gaseous H2O, name: water by ωB97X-D3(BJ) -> Hirshfeld charge on the O atom -0.34 e, Hirshfeld charge on each H atom 0.17 e
gaseous OPh, name: phenoxyl radical by ωB97X-D3(BJ) -> Hirshfeld charge on the O atom -0.24 e, Hirshfeld charge on the C atom that bears no H 0.08 e, least positive Hirshfeld charge on one CH group 0.01 e, most positive Hirshfeld charge on one CH group 0.05 e, Hirshfeld spin population on the O atom 0.36, Hirshfeld spin population on the C atom that bears no H 0.02
gaseous HOI, name: hypoiodous acid by ωB97X-D3(BJ) -> Hirshfeld charge on the O atom -0.28 e, Hirshfeld charge on the H atom 0.17 e, Hirshfeld charge on the I atom 0.10 e
gaseous OPh⁻, singlet, anion of: phenoxyl radical by ωB97X-D3(BJ) -> Hirshfeld charge on the O atom -0.46 e, Hirshfeld charge on the C atom that bears no H 0.00 e, least positive Hirshfeld charge on one CH group -0.15 e, most positive Hirshfeld charge on one CH group -0.08 e
gaseous CH2CHO⁺, singlet, rearranged, cation of: vinoxy radical by ωB97X-D3(BJ) -> Hirshfeld charge on the O atom 0.06 e
gaseous HOF, name: hypofluorous acid by ωB97X-D3(BJ) -> Hirshfeld charge on the O atom -0.12 e, Hirshfeld charge on the H atom 0.20 e, Hirshfeld charge on the F atom -0.07 e
gaseous OBr2⁺, doublet, cation of: oxygen dibromide by ωB97X-D3(BJ) -> Hirshfeld charge on the O atom 0.01 e, Hirshfeld charge on each Br atom 0.49 e, Hirshfeld spin population on the O atom 0.40, Hirshfeld spin population on each Br atom 0.30
gaseous cyclopentanone⁺, doublet, cation of: cyclopentanone by ωB97X-D3(BJ) -> Hirshfeld charge on the O atom 0.07 e, Hirshfeld charge on the C atom that bears no H 0.27 e, least positive Hirshfeld charge on one CH2 group 0.12 e, most positive Hirshfeld charge on one CH2 group 0.22 e, Hirshfeld spin population on the O atom 0.59, Hirshfeld spin population on the C atom that bears no H 0.07